Calculated properties

With DFT-PBEsol, we obtain for LaAg2Al2 (I4/mmm) an elastic constant C33 of 113.8 GPa, an elastic constant C44 of 36.57 GPa, a Poisson's ratio (Hill average) of 0.337, a longitudinal speed of sound in a polycrystal of 4.399 km/s, a transverse speed of sound in a polycrystal of 2.182 km/s and an elastic Debye temperature of 264.7 K.

With MS-PBEl, we obtain for MgMoRu2 (P4/mmm, no. 123) a formation energy of -0.05 eV per atom.

Calculations on ordered Sn1.5Si1.5Pb (P3m1, no. 156) with DFT-HSE06 yield a shear modulus (Hill average) of 31.57 GPa, a Young's modulus (Hill average) of 78.29 GPa, an elastic constant C11 of 94.68 GPa, an elastic constant C12 of 32.13 GPa, an elastic constant C13 of 21.12 GPa and an elastic constant C33 of 113.7 GPa.

Calculations on VPb2I6 (C2/m) (on the lattice of VSn2I6) with DFT-r2SCAN yield a largest spin moment on one atom of 2.663 μB.

With DFT-HSE06, we obtain for BaTa2S6 (P-31m, no. 162) a lowest optical phonon at the zone centre (negative if imaginary) of -57.17 cm⁻¹.

Calculations on In2SeBr3Cl (Fmm2, no. 42) with DFT-HSE06 yield a mean distance from Br to its nearest neighbour of 2.600 Å.

With DFT-HSE06, we obtain for Ti2Pt2PbSi (R3m) a theoretical smallest direct gap of 1.476 eV.

Experiment gives Rb2CrCl4 (I4/mmm) an ordered moment of 3.8 μB (K2NiF4 type, for Cr, 4.3 K, neutron scattering). Calculations on Rb2CrCl4 (I4/mmm, no. 139) with DFT-r2SCAN yield a density of states within about 0.2 eV of the Fermi level of 0.115 states/eV per atom, a spin polarisation near the Fermi level of 100 % and a largest spin moment on one atom of 3.648 μB.